Calculated properties

Compound, Functional, Remark, Result
an O vacancy in amorphous In-Ga-Zn oxide (In:Ga:Zn = 4:1:1), HISS + transition-state theory with r2SCAN prefactors, a learned potential made the glass; not checked against measurements, "standard deviation over samples of the activation energy of the defect's diffusivity at charge +2, 100 to 400 °C 0.20 eV"
hydrogen interstitial defect in amorphous In-Ga-Zn oxide of metal composition In:Ga:Zn = 5:1:6, DD-PBE0 + transition-state theory with r2SCAN prefactors, "a learned potential made the glass; the activation energy is too high, to judge by measurements", "standard deviation over samples of the activation energy of the defect's diffusivity at charge +1, 100 to 400 °C 0.13 eV"